First-principles data

Calculations on oxygen vacancy near the a-Al2O3/a-InGaZn4O7 interface (at a depth of 0.2 Å in amorphous InGaZn4O7 from interface 2, with 1 Al, 1 In and 1 Zn nearest neighbors) with hybrid DFT (HSE06) (remark: one site in one model; a metastable level; the glass itself may hold the carrier; this method missed its lab check; includes rebonding) yield a vertical defect level above the valence band edge of amorphous InGaZn4O7, charge state 0 to +1 of 0.79 eV, a lattice relaxation energy following the vertical 0 → +1 transition of 1.30 eV and a mass-weighted displacement ΔQ between charge states +1 and 0 of 16.2 amu^½ Å.